Simulation summary

(110) TiTaNb2N4 surface (P4mm), film 6.5 angstroms in thickness; r²SCAN+D3(BJ)-ATM; E_surf 1.76 J/m²
(100) GdZnAsO surface (P4/nmm), film 7.9 angstroms in thickness; PBEsol; E_surf 0.99 J/m²